Simulation summary

reduced-density amorphous InGaZnO4 (ρ = 5.53 g cm⁻³), Zn atom (bonded to 4 O; to 5 O without the defect; 2.64 Å from the defect) at an O vacancy (charge 0; the missing O was bonded to 1 In, 1 Ga and 2 Zn; nearest metals Ga at 1.6 Å, Zn at 1.8 Å, In at 2.2 Å, Zn at 2.6 Å and Ga at 3.5 Å) | HSE06 on r²SCAN geometries (remark: such values missed their lab check; a learned potential made the glass) | C_Q(⁶⁷Zn): -14.4 MHz